First-principles data

1. β-Si3N4(10-10) covered with NH2 (4.5 nm⁻²) and NH (4.5 nm⁻²), recoil ejection of Si(NH2) from the surface, 18.95 eV center-of-mass recoil of Si(NH2) along the outward normal, with its Si atom 2.23 Å below the highest atom and 3 Si-N bonds to the substrate, cell area 1.32 nm², T = 0 K, one trajectory: r2SCAN molecular dynamics rise of the Si(NH2) (at 5.92 fs) 0.530 Å, rise of the Si(NH2) (at 11.97 fs) 1.01 Å, rise of the Si(NH2) (at 19.59 fs) 1.50 Å, rise of the Si(NH2) (at 29.4 fs) 2.01 Å, rise of the Si(NH2) (at 40.43 fs) 2.52 Å, rise of the Si(NH2) (at 52.43 fs) 3.03 Å